Computed values

A freestanding 1.24-nm-thick (111)-oriented thin film of nickel disilicide (NiSi2) (Fm-3m) (12 atomic layers, both faces Si-terminated and cut 0.78 Å above the next Ni layer, with 8 N atoms/nm² adsorbed in an ordered layer on the top face, 300 K, current along [10-1]) was studied in PBEsol on rescaled r2SCAN geometries (remark: not checked against measurements), where its ballistic conductance per unit width equals 5.82 G₀/nm, its Sharvin conductance per unit cross section GSh/A equals 0.362 ×10¹⁵ S/m², its ballistic conductance per unit area relative to bulk equals 0.620, its CRTA conductivity divided by the bulk value at identical τ equals 0.409 and its fraction of the adsorbate-free film's ballistic conductance along the same lattice direction equals 0.668.
A freestanding 2-nm-thick (0001)-oriented thin film of Al3Cu2 (P-3m1) (20 atomic layers, both faces Al-terminated and cut 0.95 Å above the next Cu layer, 300 K, current along [1-100]) was studied in RPBE on rescaled r2SCAN geometries (remark: not checked against measurements; run without spin, though it may be magnetic), where its ballistic conductance per unit width equals 16.2 G₀/nm, its Sharvin conductance per unit cross section GSh/A equals 0.618 ×10¹⁵ S/m², its ballistic conductance per unit area relative to bulk equals 0.999 and its CRTA conductivity divided by the bulk value at identical τ equals 0.871.
Within PBEsol + non-self-consistent spin-orbit coupling on rescaled r2SCAN geometries, a freestanding 1.65-nm-thick (101)-oriented thin film of diplatinum silicide (Pt2Si) (I4/mmm) (15 atomic layers, both faces Pt-terminated and cut 0.82 Å above the next Si layer, 300 K, current along [1-1-1]) (remark: not checked against measurements) is found to have a ballistic conductance per unit width of 11.0 G₀/nm, a Sharvin conductance per unit cross section GSh/A of 0.518 ×10¹⁵ S/m², a ballistic conductance per unit area relative to bulk of 0.684 and a CRTA conductivity divided by the bulk value at identical τ of 0.495.
Within r²SCAN, a freestanding 1.06-nm-thick (01-12)-oriented thin film of Al3Pt2 (P-3m1) (15 atomic layers, 300 K, current along [2-1-10]) (remark: not checked against measurements) is found to have a ballistic conductance per width G/W at -0.2 eV relative to the Fermi level of 7.77 G₀/nm, a ballistic conductance per width G/W at -0.1 eV relative to the Fermi level of 7.30 G₀/nm, a ballistic conductance per width G/W at +0.1 eV relative to the Fermi level of 6.27 G₀/nm and a ballistic conductance per width G/W at +0.2 eV relative to the Fermi level of 5.51 G₀/nm.
A freestanding 1.89-nm-thick (110)-oriented thin film of hafnium disilicide (HfSi2) (Cmcm) (32 atomic layers, both faces Si-terminated and cut 0.38 Å above the next Si layer, 300 K, current along [001]) was studied in PBEsol + non-self-consistent spin-orbit coupling on rescaled r2SCAN geometries (remark: not checked against measurements), where its ballistic conductance per unit width equals 5.86 G₀/nm, its Sharvin conductance per unit cross section GSh/A equals 0.241 ×10¹⁵ S/m², its ballistic conductance per unit area relative to bulk equals 0.580 and its CRTA conductivity divided by the bulk value at identical τ equals 0.290.
Within PBEsol on rescaled r2SCAN geometries, a freestanding 1.86-nm-thick (110)-oriented thin film of cobalt monosilicide (CoSi) (P213) (36 atomic layers, both faces Si-terminated and cut 0.58 Å above the next Co/Si layer, 300 K, current along [1-10]) (remark: not checked against measurements; functionals differ widely on its moments) is found to have a ballistic conductance per unit width of 5.41 G₀/nm, a Sharvin conductance per unit cross section GSh/A of 0.225 ×10¹⁵ S/m², a ballistic conductance per unit area relative to bulk of 2.96, a CRTA conductivity divided by the bulk value at identical τ of 2.38 and a percentage of ballistic conductance carried by majority-spin electrons of 60 %.
Within r²SCAN, a freestanding 0.46-nm-thick (111)-oriented thin film of molybdenum (Mo) (Im-3m) (5 atomic layers, 300 K, current along [10-1]) (remark: not checked against measurements; very sensitive to the Fermi level) is found to have a ballistic conductance per unit width of 1.35 G₀/nm, a Sharvin conductance per unit cross section GSh/A of 0.230 ×10¹⁵ S/m², a ballistic conductance per unit area relative to bulk of 0.200 and a CRTA conductivity divided by the bulk value at identical τ of 0.0541.
Within RPBE on rescaled r2SCAN geometries, a free-standing 1.14 nm thick (001) film of TaP (I41md) (8 atomic layers, unlike faces with the top one Ta-terminated, with 9 N atoms/nm² adsorbed in an ordered layer on the top face, 300 K, current along the more conductive in-plane <100> axis) (remark: not checked against measurements) is found to have a ballistic conductance per unit width of 5.84 G₀/nm, a Sharvin conductance per unit cross section GSh/A of 0.394 ×10¹⁵ S/m², a ballistic conductance per unit area relative to bulk of 7.81 and a CRTA conductivity divided by the bulk value at identical τ of 6.11.
Within PBEsol on rescaled r2SCAN geometries, a freestanding 1.88-nm-thick (101)-oriented thin film of HfAl3 (I4/mmm) (D022 structure, 21 atomic layers, both faces Al-terminated and cut 0.90 Å above the next Al layer, 300 K, current along [010]) (remark: not checked against measurements; partly reconstructed from the ideal cut) is found to have a ballistic conductance per unit width of 9.68 G₀/nm, a Sharvin conductance per unit cross section GSh/A of 0.399 ×10¹⁵ S/m², a ballistic conductance per unit area relative to bulk of 0.766 and a CRTA conductivity divided by the bulk value at identical τ of 0.644.
Within PBEsol on rescaled r2SCAN geometries, a freestanding 1.18-nm-thick (100)-oriented thin film of AlSc (Pm-3m) (7 atomic layers, both faces Al-terminated, 300 K, current along [011]) (remark: not checked against measurements) is found to have a ballistic conductance per unit width of 6.10 G₀/nm, a Sharvin conductance per unit cross section GSh/A of 0.404 ×10¹⁵ S/m², a ballistic conductance per unit area relative to bulk of 1.06 and a CRTA conductivity divided by the bulk value at identical τ of 1.08.
A freestanding 1.91-nm-thick (110)-oriented thin film of AlOs (Pm-3m) (9 atomic layers, 300 K, current along [1-10]) was studied in r²SCAN (remark: not checked against measurements), where its ballistic conductance per unit width equals 23.7 G₀/nm, its Sharvin conductance per unit cross section GSh/A equals 0.963 ×10¹⁵ S/m², its ballistic conductance per unit area relative to bulk equals 0.709 and its CRTA conductivity divided by the bulk value at identical τ equals 0.533.
A freestanding 2.98-nm-thick (100)-oriented thin film of zirconium mononitride (ZrN) (Fm-3m) (13 atomic layers, 300 K, current along [001]) was studied in RPBE on rescaled r2SCAN geometries (remark: not checked against measurements), where its ballistic conductance per unit width equals 36.6 G₀/nm, its Sharvin conductance per unit cross section GSh/A equals 0.945 ×10¹⁵ S/m², its ballistic conductance per unit area relative to bulk equals 0.917 and its CRTA conductivity divided by the bulk value at identical τ equals 0.838.